CoC₄N₂H₄Cl₂ (Cmmm), atomically thin sheet, 3 layers by rVV10 -> calculated band gap Eg 0.3 eV
L12 PdCu₃ (311) (Pm-3m), 5.5 Å film by MEAM (force field) -> surface energy per unit area 1.5 J/m²
LiPoO₂Br (P2₁/m) by r2SCAN -> calculated band gap Eg 3.7 eV
Fe₅Pt₂PdNi₂ (P4/mmm), substitutional cobalt on the platinum site (Co_Pt), 12.5% Co by r²SCAN+rVV10 -> DOS within ~0.4 eV of EF 0.693 states/eV per atom, spin polarisation near the Fermi level -59.60 %, net μ_spin per cell 72.48 μ_B, maximum site-projected spin moment 3.187 μ_B
La₃GeS₂ (P-3m1), substitutional silicon on the germanium site (Si_Ge), 1 in 4 by HSE06 -> ΔE_sub 0.4 eV
YScSi₃Ge₃ (C2/m) by PET-OMat-S (machine-learned potential) -> mean atomic volume 19 Å^3/atom
Ru2CoCu4Al (R3m), Pd substituting for Ru (next to 3 Al, 1 Co, 7 Cu and 3 Ru), 1 in 8 by r2SCAN -> ΔE_sub -0.9 eV
ullmannite-type IrSbS (001), 15.1 Å film by r²SCAN+rVV10 -> surface energy per unit area 1.5 J/m²
SnSi₆C (010) (Cm), 3.6 Å film by PBEsol -> surface energy per unit area 0.9 J/m²
Zr₅Zn (110) (P4/mmm), 6.7 Å film by PBEsol -> calculated band gap Eg 0.0 eV
PtSbSe (P2₁3), substitutional bismuth on the antimony site (Bi_Sb), 1 in 16 by r2SCAN -> lattice parameter a 6.398 Å, mean distance between the dopant and its 4 nearest neighbours 2.755 Å, change in average atomic volume 0.327 %
Ta2MoN3 (P-6m2), C substituting for N (next to 6 Ta), 1 in 12 by PET-OMAD-S (machine-learned potential) -> ΔE_sub 1.5 eV
Zn₃AsBr₂I (Pm), neutral vacancy on the zinc sublattice (V_Zn) (next to 1 As and 3 Br), 28-atom cell by LDA (remark: doubtful: the moment doesn't fit the electron count, so bands are partly filled on this k-mesh) -> net μ_spin per cell 1.216 μ_B, maximum site-projected spin moment 0.317 μ_B
ZnSc₂SnN₄ (Pm) by WC (remark: doubtful: it includes the strain energy of another functional's geometry) -> formation enthalpy -0.9 eV per atom
Ni₃Pt (P6₃/mmc) by HSE06 -> formation enthalpy -0.3 eV per atom
KHO (010) (P2₁/c), 3.9 Å film by r²SCAN+rVV10 -> calculated band gap Eg 3.5 eV
HgGa₂Se₂Te₂ (C2), neutral vacancy on the selenium sublattice (V_Se), 35-atom cell, from the pure elements by PET-OMAD-S (machine-learned potential) -> ΔEf 2.0 eV
Zr₅In₃, thin film exposing the (110) face, about 8 Å thick ({101} on the underlying tetragonal axes), with Ga for the outermost In by HSE12 -> electron work function 4.0 eV
Sr2Sc2Bi2S (I4/mmm), (100) surface, 7.3 Å film by r2SCAN -> DOS within ~0.2 eV of EF 0.707 states/eV per atom
Ir₇Ga (Fm-3m), substitutional aluminum on the gallium site (Al_Ga), 1 in 4 by r2SCAN -> DOS within ~0.4 eV of EF 0.769 states/eV per atom
TaNbMo₂S₈ (Pmm2), substitutional bismuth on the niobium site (Bi_Nb), 1 in 4 by r²SCAN+D3(BJ) -> ΔE_sub 4.8 eV
Ag₃CuIn (100) (Pnma), 13.9 Å film by HSE06 (remark: doubtful) -> DOS within ~0.2 eV of EF 0.283 states/eV per atom
SrVNiAs₂ (I-4m2), neutral vacancy on the vanadium sublattice (v_V), 25-atom cell, from the pure elements by AM05 (remark: doubtful: it includes the strain energy of another functional's geometry) -> ΔEf 0.7 eV
MgZn5S5Se (P3m1), neutral S vacancy (site 1 of 5), 36-atom cell, from the pure elements by HSE06 (remark: doubtful: it includes the strain energy of another functional's geometry) -> ΔEf 4.0 eV
Pd8ON15 (R-3), close pair by HSE06 -> calculated energy gap between occupied and unoccupied states 0.000 eV
FrMnO₆At (P312), neutral native francium interstitial (Frᵢ), 27-atom cell by PBEsol (remark: not the ground state) -> net μ_spin per cell 8 μ_B, maximum site-projected spin moment 2.188 μ_B
Ga₂Al₈P₄SbAs₅ (C2) by MACE-MPA-0 (machine-learned potential) -> formation enthalpy -0.5 eV per atom
Sc3RuPd2 (P4/mmm), (110) surface, 9.1 Å film by PBEsol -> electron work function 4.0 eV
LaCoIr (Imma), substitutional platinum on the cobalt site (Pt_Co), 25% Pt by r2SCAN -> lattice parameter a 5.245 Å, b 5.476 Å, lattice parameter c 7.497 Å, mean distance between the dopant and its 6 nearest neighbours 2.712 Å, change in average atomic volume 2.944 %
CrRu₂ (100) (C2/m), 4.6 Å film by v2-sregTM -> electron work function 4.4 eV
SrPtPoO6 (P312), (11-20) surface, 8.1 Å film by r2SCAN (remark: doubtful: the cell isn't fully relaxed) -> ionization potential (IP) 6.0 eV
SrAg2Te2 (P-3m1), (10-11) surface, 3.5 Å film by N12 -> calculated direct band gap 0.961 eV